r2SCAN predicts that Sc4SiTe (C2/c) has a DOS at the Fermi level of 0.54 per eV per atom.
r2SCAN+rVV10 shifted to the HSE06 gap predicts that C20H18N2O8 (P-1) has a refractive index extrapolated to infinite wavelength of 1.85, a clamped-ion dielectric permittivity ε(∞) of 3.43, a refractive index at a wavelength of 589 nm of 1.96, a double refraction at long wavelengths of 0.678, a Δn(589 nm) of 0.871 and an E_onset (direct absorption, α = 1/μm) of 3.34 eV.